Calculated properties

With r2SCAN+rVV10, we obtain for Y,Ge-codoped m-HfO<sub>2</sub> (P21/c), 12.5% Y and 6.25% Ge per cation site, compensating V_O on 3.12% of O sites (stress-free, one quasi-random Hf26Y4Ge2O62 cell) (remark: not checked against measurements) a shortest edge of the pseudocubic cell of 5.144 Å, a middle edge of the pseudocubic cell of 5.180 Å and a longest edge of the pseudocubic cell of 5.267 Å.

With LC-ωPBE-D3(BJ)/SMD//B3LYP-D4, we obtain for H<sub>3</sub>PO<sub>4</sub>-mediated Si–N bond cleavage in the Si(NH<sub>2</sub>)<sub>2</sub>F-NHSiH<sub>3</sub> cluster model of SiN_x in water (6 further explicit waters, etchant at 1 mol/L, associative path) (remark: this method missed its lab check; the change with temperature is unreliable; probably overstates the barrier, as another protonated group would leave first; ωB97M-V's Si-N barriers are far below those from measured etch rates) a log10 of the Eyring rate per bond in s⁻¹ (80 °C, 1 mol/L of etchant) of 7.1 and a log10 of the Eyring rate per bond in s⁻¹ (160 °C, 1 mol/L of etchant) of 8.4.

Calculations on D022 Al3Hf(112) with one adsorbed O atom per cell (116 Å² surface cell) with PBEsol + SOC + Boltzmann transport (remark: the same calculation in r2SCAN missed its lab check on pure metals) yield a diffuseness 1 - p of electron scattering (share of drift momentum lost, 0 if specular) of 0.820, an added resistivity times thickness per surface of a thick film (averaged over current directions) of 21.93 μΩ cm nm, an added resistivity times thickness per surface of a thick film (current along [11-1]) of 25.25 μΩ cm nm, an added resistivity times thickness per surface of a thick film (current along [1-10]) of 18.61 μΩ cm nm, a diffuse-scattering cross-section per defect of 11.8 Å² and a rise in resistivity times thickness over the clean surface's, scaled to one defect per nm² of 3.16 μΩ cm nm.

With r²SCAN, we obtain for WSi2 [I4/mmm] (C11b structure, in tension along [001], other stresses relaxed) (remark: past the first instability in r2SCAN) a stiffness of the softest long-wavelength acoustic wave (at 10% tensile strain) of 97.9 GPa and a stiffness of the softest long-wavelength acoustic wave (at 15% tensile strain) of 32.8 GPa.

Calculations on Na replacing Mo (Na<sub>Mo</sub>) in 3R-molybdenum disulphide [R3m] (with the pure elements as reservoirs) with r2SCAN+rVV10 with HSE06 band edges (remark: not checked against measurements) yield a formation energy with Fermi level in mid gap of 5.14 eV and a most stable charge with Fermi level in mid gap of -1 e.

With HSE06 at r2SCAN's lattice, we obtain for Pt on Si's site next to interstitial F in diamond cubic Si [Fd-3m] (charge -1, C1 but nearly Cs symmetry, local vibrational mode: the only one found about its light atoms, mainly a stretch of Si-F) (remark: further local modes may be missing) a harmonic wavenumber (64-site cell, one k-point) of 764 cm-1.

With HSE06 ΔSCF on r2SCAN geometries, we obtain for a metal with a share of the trapped electrons at an O vacancy (charge 0) in a-InGaZnO (In:Ga:Zn = 5:1:3) (remark: not checked against measurements; a learned potential made the glass; some sites may ionize in a larger cell; some sites aren't minima in HSE06) a core-level In 3d binding-energy shift (relative to its element's mean in the defect-free film, mean over 16 sites where that is In) of -0.34 eV, a core-level In 3d binding-energy shift (relative to its element's mean in the defect-free film, lowest of 16 sites where that is In) of -0.84 eV, a core-level In 3d binding-energy shift (relative to its element's mean in the defect-free film, highest of 16 sites where that is In) of 0.13 eV, a scatter (1σ) of the core-level In 3d binding-energy shift (over 16 sites where that is In) of 0.29 eV, a core-level In 3d binding-energy shift (relative to its element's mean in the defect-free film, mean over the 4 sites where it's bonded to 3 O) of -0.13 eV and a core-level In 3d binding-energy shift (relative to its element's mean in the defect-free film, mean over the 6 sites where it's bonded to 4 O) of -0.33 eV.

Calculations on an F atom (bonded to Ti; accepting an H bond from O; one of 4 alike) of intact adsorbed TiF4 on amorphous SiO2 with 4.1 OH per nm² (coverage 0.69 per nm²) with r2SCAN ΔSCF on r2SCAN+rVV10 geometries (remark: not checked against measurements; one small patch, and a learned potential made the glass; the surface is metastable, as it has a lower form) yield a core-level F 1s binding-energy shift (relative to F bonded to Ti in gaseous TiF4) of -2.31 eV, an initial-state part of the F 1s shift (relative to F bonded to Ti in gaseous TiF4) of -1.41 eV and a final-state (screening) part of the F 1s shift (relative to F bonded to Ti in gaseous TiF4) of -0.90 eV.

Calculations on the gas-phase dissociative ionization e⁻ + BH(NEtMe) → BH⁺ + NEtMe + 2 e⁻ with r2SCAN-D4//ωB97X-D3(BJ) (remark: not checked against measurements) yield a thermochemical threshold energy at 0 K of 14.27 eV.

With rev-vdW-DF2, we obtain for N2O adsorbed on bare Ta(110) (coverage 0.81 per nm², reacted: split into N2 (on Ta) and O (on Ta), 1 N-O bond opened) (remark: the same calculation in r2SCAN+rVV10 missed its lab check; other products may be lower) a reactive adsorption energy from the gas (negative if exothermic) of -7.57 eV.

Calculations on the Al self-interstitial (Al<sub>i</sub>) in alpha-aluminum oxide [R-3c] (charge -1, atom: O with 4 Al at 1.82 to 2.33 Å, 3.3 Å from the defect) with r2SCAN ΔSCF (remark: such values missed their lab check) yield a core-level O 1s binding-energy shift (relative to the perfect crystal) of -1.03 eV, an initial-state part of the O 1s shift (relative to the perfect crystal) of -0.78 eV and a final-state (screening) part of the O 1s shift (relative to the perfect crystal) of -0.25 eV.

Calculations on gaseous IrBr2⁺ (quintet, cation of: iridium dibromide) with ωB97X-D3(BJ) (remark: a ground state's spin is unsure) yield a harmonic wavenumber (mode 1 of 3 in ascending order) of 30 cm-1, a harmonic wavenumber (mode 2 of 3 in ascending order) of 288 cm-1 and a harmonic wavenumber (mode 3 of 3 in ascending order) of 348 cm-1.

Calculations on wurtzite ZnO with Be on 8.33% of the cation sites (stress-free, one quasi-random Zn44Be4O48 cell, lowest unconstrained path found for polarization reversal in 48 formula units) with r²SCAN (remark: not checked against measurements) yield a switching barrier of 57.2 meV per formula unit.

With ωB97M-V/SMD//B3LYP-D4, we obtain for the second intermediate in the aqueous cleavage of the Si-Si bond of SiH2(OH)-SiH3 (a cluster model of silicon) by HF (3 further explicit waters, etchant at 1 mol/L, associative path; at this point: with the bond broken and a new group on the center) an intrinsic atomic orbital charge on the central Si of 1.43 e, an intrinsic atomic orbital charge on the leaving Si of -0.18 e and a Si-F Wiberg bond order (new bond) of 0.58.

With r2SCAN ΔSCF on r2SCAN+rVV10 geometries, we obtain for a surface In atom (bonded to 3 P, and to Cl of the adsorbate; 0.2 Å below the adsorbate-free surface's top heavy atom) beside reacted Cl2 (split into Cl (on In) and Cl (on P)) on bare InP(110) (coverage 0.68 per nm²) (remark: its lab check passed, but had no case like this; other products may be lower) a core-level In 3d5/2 binding-energy shift (relative to the substrate's own line) of 0.00 eV, an initial-state part of the In 3d5/2 shift (relative to the substrate's own line) of -0.30 eV and a final-state (screening) part of the In 3d5/2 shift (relative to the substrate's own line) of 0.30 eV.

Calculations on the reaction CH2C* → CH2* + C* on Si-terminated HfSi(210) (axes b < c < a) with rev-vdW-DF2 (remark: this method missed its lab check) yield an activation barrier from the adsorbed reactant of 2.05 eV.

Calculations on a full inhibitor layer of trimethoxy(propyl)silane (bound by Si(nPr)(OMe)3 + H* → SiC5H13O2* + CH4O) on amorphous Ta<sub>2</sub>O<sub>5</sub> with 4.7 OH/nm² (1.27 nm² cell, 1.6 molecules per nm²) with optB88-vdW//r2SCAN+rVV10 (remark: r2SCAN+rVV10 missed its lab check on layers' densities and losses; one patch of a glass that a learned potential made; the slab has a lower form) yield a mean reaction energy per molecule of -1.30 eV and a reaction energy of putting back the most weakly held molecule of -1.16 eV.

With optB88-vdW//rev-vdW-DF2, we obtain for ring opening of adsorbed cyclo[CCCH<sub>2</sub>CHCCCHCH<sub>2</sub>] to CCHCH<sub>2</sub>CCCH<sub>2</sub>CHC* on Ir(211) (remark: not checked against measurements) a reaction energy (each species adsorbed separately) of -0.14 eV.

Calculations on gaseous HfCl2(OiPr) (name: dichloro(isopropoxo)hafnium) with r2SCAN-D4//ωB97X-D3(BJ) (remark: not checked against measurements) yield a vertical ionization energy of 7.34 eV, an adiabatic ionization energy of 6.96 eV, a vertical electron affinity of 0.72 eV, an adiabatic electron affinity of 0.74 eV and an anion vertical detachment energy of 0.85 eV.

With r2SCAN+rVV10, we obtain for the reaction [C6H5N]H* + MoCp2H2 → [C6H5N]MoH(C5H5)2* + H2 (MoCp2H2 = bis(cyclopentadienyl)dihydridomolybdenum) at a full inhibitor layer of aniline (bound by aniline → C6H6N* + ½ H2; 2.6 per nm²) on clean Mo(110) surface (1.54 nm² cell) (remark: not checked against measurements; from a constrained structure, not a true saddle) a transition-state energy (relative to the separated reactants) of 2.75 eV and an activation barrier (from the adsorbed state) of 3.52 eV.

With PBE0-D3(BJ)/SMD//B3LYP-D4, we obtain for Ge–H bond cleavage in the germanium cluster model Ge(GeH<sub>3</sub>)(OH)<sub>2</sub>-H by OH⁻ in aqueous solution (3 further explicit waters, etchant at 1 mol/L, an alternative to the lowest path found, associative path) (remark: this method missed its lab check; ωB97M-V's barriers for Ge and SiGe are far above those from measured etch rates) a Gibbs energy barrier at 25 °C (largest rise from the reactants or any minimum reached first) of 98.9 kJ/mol.

With ωB97M-V//ωB97X-D3(BJ), we obtain for the gas-phase dissociation MoCl2(NMe2)⁻ → MoCl(NMe2)⁻ + Cl (remark: not checked against measurements; a ground state's spin is unsure) a dissociation energy at 0 K of 4.67 eV.

Calculations on the gas-phase dissociative electron attachment e⁻ + YCl2(SMe) → YCl(SMe) + Cl⁻ with PBE0-D3(BJ)//ωB97X-D3(BJ) (remark: not checked against measurements) yield a thermochemical threshold energy at 0 K of 1.78 eV.

Calculations on interstitial H in amorphous In-Ga oxide (In:Ga = 1:5) (mean over sites) with DD-PBE0 (remark: a learned potential made the glass; not checked against measurements; leaves out levels buried in the valence band, so may be too shallow; some of its traps are shallow in r2SCAN, and may ionise in a larger cell) yield a filled Kohn-Sham defect level relative to the conduction band minimum (charge -1, as a hydroxyl beside two trapped electrons) of -2.67 eV.